First-principles data

- (1 0 0)-oriented SnCs₂Cl₄Br₂ surface (I4/mmm, tetragonal), 7.5 Å slab: HSE computed VBM–CBM gap 3.8 eV
- PdNi₄Cu₄ intermetallic (I4/mmm, tetragonal), (0 0 1) facet, 3.5 Å slab: r²SCAN (remark: doubtful) DOS within ~0.2 eV of E_F 0.551 states/eV per atom, spin polarization near the Fermi level -33.75 %